DFT results

the Zr vacancy on Si-terminated C49 ZrSi2(021), ideal cut by r2SCAN (remark: not checked against measurements; its lowest form is Si vacancy plus Si on Zr's site; a lower path may exist; a lower form of the defect may exist; may not be converged with the cell's size; another, rearranged cut of this plane is lower; this ideal face wouldn't be stable in equilibrium) => magnitude of the imaginary mode frequency at the saddle point for the hop along [100] 2.7 THz
the Si adatom on Pd/Si-terminated Fe2P-type Pd2Si(10-10), ideal cut, lowest-energy termination by r2SCAN (remark: not checked against measurements; the crystal distorts easily, so it may depend on the cell) => magnitude of the imaginary mode frequency at the saddle point for the hop along [001] 1.3 THz
Co adatom on Si-terminated fluorite CoSi2(111), lowest-energy termination, no surface reconstruction by r2SCAN (remark: not checked against measurements; a lower form of the defect may exist; this ideal face wouldn't be stable in equilibrium) => modulus of the imaginary vibrational frequency at the saddle point 2.7 THz